DFT results

With r2SCAN, we obtain for ScHf$_{4}$N$_{4}$ [#87] (face: (0 0 1), rich: N) a γ_(001) (most stable termination, N-rich limit) of 1.65 J/m^2 and a work function Φ of the lowest-energy (001) surface termination at the N-rich limit of 2.54 eV.
With r2SCAN, we obtain for Ti$_{4}$SiN$_{3}$ [#194] (face: (0 0 1), rich: N) a γ_(001) (most stable termination, N-rich limit) of 2.24 J/m^2 and a work function Φ of the lowest-energy (001) surface termination at the N-rich limit of 5.18 eV.
With PBEsol, we obtain for HgTi$_{3}$N$_{2}$ [#194] (face: (0 0 1), rich: N) a γ_(001) (most stable termination, N-rich limit) of 0.82 J/m^2 and a work function Φ of the lowest-energy (001) surface termination at the N-rich limit of 4.62 eV.